Calculated properties

## PtPdNi6 [P4/mmm], Co incorporated on the Pd sublattice (Co(Pd)), 1 in 4
optPBE-vdW results
remark: doubtful: it includes the strain energy of another functional's geometry
substitution energy E_sub: -0.05 eV

## BaSe3 [Cmcm], P incorporated on the Se sublattice (P(Se)) (5-fold site), 1 in 24
DFT (PBEsol) results
substitution energy E_sub: 1.60 eV

## V3Co [Pm-3n], Ca incorporated on the vanadium sublattice (Ca(V)), 1 in 24
DFT (PBEsol) results
substitution energy E_sub: 4.04 eV

## YRu2Ga2C [P4/mmm], Cu incorporated on the Ru sublattice (Cu(Ru)), 1 in 8
r2SCAN+rVV10 results
substitution energy E_sub: 1.50 eV

## NbW2MoS8 [Imm2], Ga incorporated on the W sublattice (Ga(W)), 1 in 4
PET-OMat-S (machine-learned potential) results
remark: doubtful: it includes the strain energy of another functional's geometry
substitution energy E_sub: 3.86 eV

## Ba2In2Bi2P [C2/m], Sn substituting for Bi, 1 in 8
DFT (PBEsol) results
remark: doubtful
substitution energy E_sub: 0.11 eV

## Sr2FeGa3 [P63/mmc], Ni incorporated on the Fe sublattice (Ni(Fe)), 1 in 6
SevenNet-0 (machine-learned potential) results
remark: not the ground state
substitution energy E_sub: -0.84 eV

## r-TiAl2, Ni incorporated on the Al sublattice (Ni(Al)) (next to 8 Al and 4 Ti), 1 in 16
optB88-vdW results
remark: doubtful: it includes the strain energy of another functional's geometry
substitution energy E_sub: -0.12 eV